Calculations on an O vacancy with added Cl near the interface of amorphous Al2O3 on amorphous InGaZnO4 (6.4 Å into the amorphous InGaZnO4 from interface 1) with r2SCAN (remark: one site in one model; the defect moves or rebonds away from this site; a lower structure may be missing; includes a wider rearrangement of the stack; not checked against measurements) yield a binding energy of Cl relative to a free Cl atom (positive if bound), charge state +2 before and after binding of 0.53 eV, a binding energy of Cl relative to a free Cl atom (positive if bound), Fermi level at the VBM of amorphous InGaZnO4 of 0.53 eV, an energy released on binding a free Cl atom, with the Fermi level at mid-gap of amorphous InGaZnO4 of 1.09 eV and an energy required to remove the Cl atom to a free atom, with the Fermi level at the CBM of amorphous InGaZnO4 of 1.84 eV.